{"formula": "CaZrN2", "sg": "R-3m", "xc": "vdW-DF2", "calculated widest DOS gap near the Fermi level E_F [eV]": 0.603, "calculated energy separation between the highest filled and lowest empty states [eV]": 0.603}
{"formula": "Ta7Nb", "sg": "I4/mmm, No. 139", "xc": "r2SCAN", "unit cell dimension a [angstrom]": 4.674, "lattice parameter c [angstrom]": 13.21}
{"formula": "(11-20)-oriented LaAuO surface", "sg": "R-3m, No. 166", "case": "film 8.1 angstroms in thickness", "xc": "r2SCAN", "electron affinity [eV]": 2.6}
{"formula": "ferroelectric orthorhombic ZrO2", "case": "Ca replacing Zr (Ca(Zr)), x_Ca = 12.5%", "xc": "r2SCAN", "total spin moment m_s of the cell [μB]": 2, "maximum spin magnetic moment on a single atom [μB]": 0.488}
{"formula": "SrIrZnSn", "sg": "R3m", "xc": "r2SCAN", "unit cell dimension a [angstrom]": 4.440, "lattice parameter c [angstrom]": 16.97}
{"formula": "Ba2AuIn4Ge3", "sg": "P-4m2, No. 115", "case": "Hg replacing In (Hg(In)) (site 3 of 3), x_Hg = 25%", "xc": "HSE06", "density of states within about 0.4 eV of the Fermi energy [states/eV per atom]": 0.339}
{"formula": "In7GaAl2P8Sb2", "sg": "Pm, No. 6", "xc": "r2SCAN", "D_calc [g cm⁻³]": 4.575, "mean nearest-neighbour distance [angstrom]": 2.503, "unit cell dimension a [angstrom]": 7.187, "cell length b [angstrom]": 4.181, "lattice parameter c [angstrom]": 17.30, "β (conventional cell) [deg]": 97.80}
{"formula": "Hf3AlN", "sg": "Cmcm, No. 63", "xc": "PET-OMAD-S (machine-learned potential)", "mean atomic volume [Å³ per atom]": 16}
{"formula": "(101)-oriented Ru2ZnAl3 surface", "sg": "P4/mmm, No. 123", "case": "film 11.7 angstroms in thickness", "xc": "r²SCAN-L", "remark": "doubtful: it includes the strain energy of another functional's geometry", "surface energy γ [J/m²]": 2.2}
{"formula": "Pd2CuAs", "sg": "Fm-3m, No. 225", "case": "Li replacing Cu (Li(Cu)), 1-in-8 replacement", "xc": "PBEsol", "density of states within about 0.4 eV of the Fermi energy [states/eV per atom]": 0.429}
{"formula": "(010)-oriented Ga2AlPAs2 surface", "sg": "Imm2, No. 44", "case": "film 11.9 angstroms in thickness", "xc": "HSE06", "electron affinity [eV]": 4.0}
{"formula": "(100)-oriented Cu2In2Sb surface", "sg": "C2/m, No. 12", "case": "film 17.2 angstroms in thickness", "xc": "LDA", "work function Φ [eV]": 4.3}